Computed values

| compound | space group | experiment | method | result |
|---|---|---|---|---|
| VF4 | P21/c | - | r²SCAN+U+rVV10 | gap slope with pressure -18.1 meV/GPa; calculated gap slope with log volume 0.46 eV; calculated least direct gap slope with log volume -0.06 eV; log moment slope with log volume 0.03; hydrostatic bulk modulus 25.5 GPa |
| CoRhNbO6 | P42nm | - | r²SCAN+U | formation energy -1.77 eV per atom |
| NbNiCuAl | No. 216 | - | r²SCAN | nearest neighbours (Nb–Cu) 2.60 Å; nearest neighbours (Nb–Ni) 2.60 Å; nearest neighbours (Ni–Al) 2.60 Å |
| AgSb2Te3 | No. 71 | - | r²SCAN+rVV10 | elastic constant (C44) 10.9 GPa; elastic constant (C55) 40.0 GPa; elastic constant (C66) 12.1 GPa |
| Ga2Te3 | No. 12 | Ga2Te3 (α, cubic, F-43m): electron mass = 0.39 m_e | r²SCAN+rVV10 | electron mass (along b) 0.11 m_e; electron mass (along c) 0.28 m_e; electron mass (normal to the bc plane) 4.2 m_e |
| Ca3CuAg | No. 11 | - | r²SCAN | formation energy -0.17 eV per atom |
| EuO | No. 225 | formation enthalpy = -592 kJ/mol (298 K) | r²SCAN | formation energy -3.03 eV per atom |
| Cs2RbMn3Cl9 | No. 166 | - | r²SCAN+U+rVV10 | nearest neighbours (Mn–Cl) 2.50 Å; nearest neighbours (Cs–Cl) 3.59 Å; nearest neighbours (Rb–Cl) 3.59 Å |